First-principles data

## Pt₂Zn₃Sn₂ (space group P6₃/mmc, hexagonal), neutral platinum-on-zinc antisite (9-fold site), 42-atom supercell, referenced to the pure elements
DFT (PBEsol) results
E_f: 0.40 eV